NiAg2Cu3 (P2/m) by TM (remark: doubtful: the cell isn't fully relaxed) -> formation energy per atom 0.14 eV atom⁻¹
Tl₂PbICl₃ (Cm) by SevenNet-0 (machine-learned potential) -> formation energy per atom -1.07 eV atom⁻¹
CaWSeO₃ (P1) by PBEsol -> volume per atom 16.9 Å3/atom
Ba₅Ta₄O₁₅ (P-3m1), -1.6% uniaxial strain along [1-100] by PET-OMat-S (machine-learned potential) (remark: without LO-TO splitting) -> maximum zone-center phonon frequency (no LO-TO splitting) 836 cm-1
Ag₃VTe₄ (P-43m) by M06 -> calculated bandgap energy 1.89 eV
PbInFeF₆ (P3m1) by HSE06 -> largest atomic spin magnetic moment 4.224 Bohr magnetons
SnTe (R-3m), +0.75% biaxial strain in the (0001) plane by optPBE-vdW -> energy relative to the unstrained structure 0.737 meV/atom, ⟨σ_∥⟩ (tension positive) 0.436 GPa
Mo2Ru3Ag3 (Amm2) by MACE-MPA-0 (machine-learned potential) -> formation energy per atom 0.41 eV atom⁻¹
Hf₃ZnN (Pm-3m) by HISS+SOC -> volume per atom 16.7 Å3/atom
PbHg2MgTe2S2 (C2) by r2SCAN -> isotropic shear modulus μ (Hill approximation) 8.61 GPa, E_Hill 23.88 GPa, highest zone-center phonon frequency of the computed cell 330.3 cm-1, isotropic Poisson ratio (VRH) 0.386, polycrystalline longitudinal elastic wave velocity v_l 2.717 km s⁻¹, transverse sound velocity v_t of the polycrystalline aggregate 1.170 km s⁻¹
Ni5In (P-62m) by SevenNet-0 (machine-learned potential) -> incompressibility 151 GPa
CdHg3Se4 (I-42m) by r2SCAN -> lowest optical phonon frequency at Γ (imaginary shown as negative) 17.34 cm-1, directionally averaged lattice thermal conductivity κ_L at room temperature 0.564 W/mK, lattice thermal conductivity parallel to c (300 K) 0.550 W/mK, direction-averaged lattice contribution to the thermal conductivity at room temperature with every element isotopically pure 0.565 W/mK
mazorite (Ba₃P₂O₈) by HSE06 -> calculated bandgap energy 7.04 eV
MgHg₄STe₄ (Imm2), -3% uniaxial strain along [001], other dimensions held by r2SCAN (remark: doubtful: the gap is so narrow that the bands may be crossed or inverted) -> calculated bandgap energy 0.02 eV
Nb₂AgCl₁₂ (P-1) by r2SCAN+D3(BJ) (remark: doubtful: the average over energy may be far from the value at the Fermi level itself, and can even change the other way) -> electronic DOS in a window of about ±0.4 eV centered on the Fermi energy 0.196 states/eV per atom
Ta₅Pt (C2/m) by r2SCAN -> formation energy per atom -0.29 eV atom⁻¹
CsKS (P42/mmc) by SG4 -> volume per atom 39.1 Å3/atom
ReCrB₂ (Amm2) by r2SCAN (remark: without LO-TO splitting) -> maximum zone-center phonon frequency (no LO-TO splitting) 769 cm-1
TiRuNiAl (F-43m) by optPBE-vdW -> volume per atom 13.6 Å3/atom
BaSrMoWO₈ (I-4m2) by PBEsol -> low-frequency dielectric constant 7.5
HfTiSe3S (C2) by HISS (remark: doubtful) -> average electron effective mass 0.54 m0
CrPt₂Ni₂ (C2/m) by r2SCAN (remark: not the ground state) -> average of the 12 shortest interatomic distances from the Cr site 2.654 angstrom
K₂GeBr₄ (C2/m) by HSE06 -> calculated minimum direct band gap 3.395 eV
Mg3Hg2O5 (R-3m) by r2SCAN -> formation energy per atom -1.83 eV atom⁻¹
CS₂ (Cmce), at 3 GPa by LDA -> lowest optical phonon frequency at Γ (imaginary shown as negative) 82.45 cm-1
Bi8Pd3Rh (C2/m) by r2SCAN -> mass per unit volume 11.55 g/cm^3, mean nearest-neighbour distance 2.926 angstrom, unit cell dimension a 9.575 angstrom, lattice parameter b 9.600 angstrom, c-axis lattice parameter 6.972 angstrom, interaxial angle β in the conventional cell 110.1 degrees
SrTl₂Sb₂ (R-3m) by OFR2 (remark: doubtful: it includes the strain energy of another functional's geometry) -> formation energy per atom -0.37 eV atom⁻¹
CdSb2 (P43212) by LDA -> orientationally averaged effective hole mass (harmonic average) 0.345 m0
SrPbCu₂As₂ (P-3m1) by PET-OMat-S (machine-learned potential) -> incompressibility 61 GPa
K₂TaNbO₆ (Cm) by HSE06 (remark: doubtful: it includes the strain energy of another functional's geometry) -> formation energy per atom -2.71 eV atom⁻¹
W2GaC (P63/mmc), at 3 GPa by MACE-MPA-0 (machine-learned potential) -> lowest optical phonon frequency at Γ (imaginary shown as negative) 55.60 cm-1
L12 Ni₃Fe, -1% uniaxial strain along [110] by PBEsol+SOC -> calculated bandgap energy 0.00 eV